When CaBi in P63/mmc (-0.8% biaxial strain in the (0001) plane) is calculated with r2SCAN+SOC (remark: doubtful), the energy relative to the unstrained cell is 1.126 meV/atom.
When Cu₂AlBSe₄ in I4̄ (under uniaxial strain of +3% in the [001] direction) is calculated with DFT (PBEsol), the energy relative to the unstrained cell is 3.777 meV/atom and the uniaxial stress, positive in tension is 2.216 GPa.
We ran DFT (r2SCAN) on Ga₇N₂P₂As₃ in R3m ((0001) in-plane biaxial strain of +1.5%) and found that its energy relative to the unstrained cell is 4.943 meV/atom and its mean in-plane stress, positive in tension is 2.749 GPa.
We ran PET-MAD-S 1.6 (machine-learned potential) on Rb₂PdAsP in P2₁/m ((001) in-plane biaxial strain of -2.4%) and found that its energy relative to the unstrained cell is 2.959 meV/atom and its mean in-plane stress, positive in tension is -0.627 GPa.
When Ca₂LaTaO₆ in R3̄ ((0001) in-plane biaxial strain of +0.8%) is calculated with DFT (PBEsol), the energy relative to the unstrained cell is 1.694 meV/atom and the mean in-plane stress, positive in tension is 2.364 GPa.
We ran DFT (r2SCAN) on ordered In₀.₅Al₀.₅Sb in P3m1 ((0001) in-plane biaxial strain of -1.5%) and found that its energy relative to the unstrained cell is 5.109 meV/atom and its mean in-plane stress, positive in tension is -1.736 GPa.
We ran PET-OMAD-S (machine-learned potential) on Si3CSn2 in Imm2 (+0.75% biaxial strain in the (100) plane) and found that its energy relative to the unstrained cell is 0.983 meV/atom and its mean in-plane stress, positive in tension is 1.028 GPa.
We ran DFT (PBEsol) on SrAsH in P21/m (-0.8% biaxial strain in the (010) plane) and found that its energy relative to the unstrained cell is 0.656 meV/atom and its mean in-plane stress, positive in tension is -0.577 GPa.
When 3R-MoTe₂ ((0001) in-plane biaxial strain of -1.5%) is calculated with rev-vdW-DF2, the energy relative to the unstrained cell is 5.459 meV/atom and the mean in-plane stress, positive in tension is -2.262 GPa.
We ran DFT (r2SCAN) on Cs₂SnHgBr₆ in R3̄ ((0001) in-plane biaxial strain of +3.6%) and found that its energy relative to the unstrained cell is 9.417 meV/atom and its mean in-plane stress, positive in tension is 1.118 GPa.
When SnPbGe₃Si₃ in Pm ((001) in-plane biaxial strain of +2%) is calculated with PET-OMAD-S (machine-learned potential), the energy relative to the unstrained cell is 6.977 meV/atom and the mean in-plane stress, positive in tension is 2.230 GPa.
We ran rigid-ion Morse (force field) on Gd₂Si₂O₇ in C2/m ((100) in-plane biaxial strain of -0.75%) and found that its energy relative to the unstrained cell is 0.928 meV/atom and its mean in-plane stress, positive in tension is -1.479 GPa.
We ran GFN1-xTB (tight binding) on InAl₄PAs₄ in R3m (+1.5% strain along [0001], no Poisson relaxation) and found that its energy relative to the unstrained cell is 1.746 meV/atom and its uniaxial stress, positive in tension is 1.640 GPa.
We ran r2SCAN+D3(BJ) on 1T-HfSe₂ (under uniaxial strain of -1.6% in the [11̄00] direction) and found that its energy relative to the unstrained cell is 2.460 meV/atom and its uniaxial stress, positive in tension is -1.957 GPa.
When Hf₂SnS₃Se₃ in P3m1 ((0001) in-plane biaxial strain of -1.5%) is calculated with r2SCAN+D3(BJ), the energy relative to the unstrained cell is 5.505 meV/atom and the mean in-plane stress, positive in tension is -2.513 GPa.
We ran GFN1-xTB (tight binding) on wurtzite InAs ((0001) in-plane biaxial strain of -1.5%) and found that its energy relative to the unstrained cell is 3.393 meV/atom and its mean in-plane stress, positive in tension is -1.298 GPa.